DFT results

HSE06 gives the (110) surface of AgAsO3 [C2/m] (4.1 Å film) (remark: doubtful: it includes the strain energy of another functional's geometry) a surface energy of 0.21 J/m2.
PBEsol gives a neutral gold-site vacancy (VAu) (site 4 of 4) in Au4In3Sb3 [P3m1, No. 156] (vs. pure elements, 30 atoms/cell) a formation energy of 0.52 eV.
PBEsol predicts that Ru6Co6Cu3Ni [Fmm2] has a formation energy of 0.22 eV/atom.
vdW-DF2 gives a neutral As vacancy (site 4 of 7) in In4GaAl2As7 [Cm] (42-atom cell) (remark: doubtful) a net spin moment of the cell of 0.091 μB and a largest spin moment on one atom of 0.010 μB.
r2SCAN predicts that Cu5Ge [C2/m] has a density of states within about 0.2 eV of the Fermi level of 0.284 states/eV per atom.
PET-OMAD-S (machine-learned potential) predicts that silver at the gold position (AgAu) in AuCuPd6Sn4 [P-3m1, No. 164] (1 out of 4) has a substitution energy of -0.03 eV.
PET-OMat-S (machine-learned potential) predicts that silicon at the arsenic position (SiAs) (next to 3 Ir and 6 Zr) in AsIrZr [P31m, No. 157] (1 out of 9) has a substitution energy of -0.69 eV.
r2SCAN predicts that the (010) surface of Mg2GeO4 [Pbam] (13.5 Å film) (remark: doubtful: the reference from which the result counts may be unsound) has a surface energy of 1.42 J/m2.
MACE-MPA-0 (machine-learned potential) gives a neutral cobalt-site vacancy (VCo) in CoGaSc2 [Fm-3m, No. 225] (vs. pure elements, 32 atoms/cell) (remark: not the ground state) a formation energy of 0.86 eV.
HSE06 predicts that the (110) surface of BaScAgS2Se [Cmcm] (7.7 Å film) has an ionization potential of 5.07 eV.
LDA gives a (110) slab of CoIr4 [I4/m, No. 87] (slab thickness = 12.6 Å) (remark: doubtful) a work function of 5.47 eV.
EAM (force field) predicts that TaAg [Pm-3m] has an energy of mixing from Ta and Ag in the Im-3m structure of 508.3 meV/atom.
HSE06 gives a neutral Tl vacancy in CsLiTlBi [R3m] (32-atom cell) a calculated widest gap near the Fermi level of 0.789 eV and a calculated gap between filled and empty levels of 0.000 eV.
HSE06 predicts that tungsten at the copper position (WCu) in stannite CdCu2SiTe4 [I-42m, No. 121] (x_W = 25%) has a calculated gap between filled and empty levels of 0.000 eV.
rev-vdW-DF2 gives niobium at the tantalum position (NbTa) (next to 10 Co and 2 Rh) in Co8RhTa3 [P2/m, No. 10] (1 out of 6) (remark: doubtful: it includes the strain energy of another functional's geometry) a substitution energy of 0.24 eV.
r2SCAN predicts that BaLi2SSiTe3 [Cm, No. 8] has a hole mass (harmonic mean over directions) of 0.652 m_e, a shear modulus (Hill average) of 14.34 GPa, a Young's modulus (Hill average) of 36.93 GPa, a highest zone-centre vibration of the computed cell of 492.8 cm⁻¹, a Poisson's ratio (Hill average) of 0.288 and a longitudinal speed of sound in a polycrystal of 3.398 km/s.
SOGGA gives FePtPd6Ni8 [Cmmm] a magnetic moment of 0.69 μB/atom.
BLYP predicts that P substituting for O (6-fold site) in Sr6ZrO8 [Fm-3m] (6.25% P) has a net spin moment of the cell of 1 μB and a largest spin moment on one atom of 0.671 μB.
LDA predicts that bismuth at the sulfur position (BiS) in Cd3STe2 [P3m1, No. 156] (1 out of 4) has a calculated gap between filled and empty levels of 0.000 eV.
HSE06+D3(BJ) gives Nb2S7SeSn2 [P3m1, No. 156] a density of states within about 0.4 eV of the Fermi level of 0.280 states/eV per atom.
AM05 gives a neutral hafnium antisite on the gallium site (HfGa) in Au2Ga2HfLa [Amm2, No. 38] (24 atoms per supercell) a density of states within about 0.4 eV of the Fermi level of 0.631 states/eV per atom.
r2SCAN-L predicts that niobium at the molybdenum position (NbMo) (site 1 of 2) in Mo2S8TiW [P3m1, No. 156] (1 out of 6) (remark: doubtful: it includes the strain energy of another functional's geometry) has a substitution energy of -0.61 eV.
TPSS predicts that As2CaMg4P2Sr [Cmmm, No. 65] has a calculated band gap of 0.39 eV.
r2SCAN+D3(BJ) gives a neutral O vacancy (next to 3 Cd and 1 Sn) in CdSnO2 [P1] (24-atom cell, from the pure elements) a formation energy of 3.77 eV.